First-principles data

HfZr2 (space group P6/mmm)
functional: rMS-RPBEl
remark: doubtful: it includes the strain energy of another functional's geometry
formation energy: -0.02 eV atom⁻¹

Ca2Al2Se5 (space group P-3m1), Ge dopant on an Al site, site fraction 1/8
functional: PBEsol+D3(BJ)
remark: doubtful: it includes the strain energy of another functional's geometry
substitution energy E_sub: 1.87 eV

ScTiIr (space group P-62m)
functional: PET-MAD-S 1.6 (machine-learned potential)
average volume per atom: 18.0 A^3/atom

W2Mo7Pt3 (space group Pm), Hf dopant on a W site (site 2 of 2), site fraction 1/4
functional: DFT-PBEsol
substitution energy E_sub: -0.57 eV

BaLaBi (space group I4/mmm)
functional: DFT-PBEsol
remark: without LO-TO splitting
ω_max(Γ): 104 cm^-1

(110)-oriented Ce2Si7 surface (space group Cmmm), 17.1 Å thick film
functional: DFT-r2SCAN
surface energy: 1.06 J m⁻²

(311)-oriented antifluorite Mg2Si surface, 17.2 Å thick film
functional: DFT-PBEsol
surface energy: 1.26 J m⁻²

Rh3Sn (space group Pm-3m)
functional: rev-vdW-DF2
DOS near EF (about ±0.2 eV): 1.076 states/eV per atom
mean magnitude of the group velocity on the Fermi surface: 3.177 10⁵ m/s